First-principles data

crystal; space group; system; theory; result
In4AlPSb4; R3m; -; PBEsol; B0 47 GPa
CaCdOS; P63mc; -; HSE06; calculated Eg 2.90 eV
MnPb3S2Te2; R-3m; -; PET-OMat-S (machine-learned potential); lowest zone-centre optic mode frequency (negative when imaginary) -31.34 cm⁻¹
Ga4Al4Sb5As3; P3m1; -1.5% biaxial strain in the (11-20) plane; PET-MAD-S 1.6+D3(BJ) (machine-learned potential); "strain energy 4.586 meV atom⁻¹; avg. in-plane stress (+ = tension) -1.880 GPa"
C16H11IS; P1; -; r2SCAN+D3(BJ); atomic volume 11.4 Å^3/atom
K3BP2; C2/c; -; HSE06; "calculated smallest valence-to-conduction band gap at the same k-point 2.635 eV; harmonic average of the effective mass of holes over crystal directions 1.139 mₑ"
NaAc2FeS6; Fm-3m; -; PBEsol; atomic volume 20.6 Å^3/atom
AcCd2BiO6; R3; R3 order with 50% unlike pairs; HSE06; E_form -1.62 eV/atom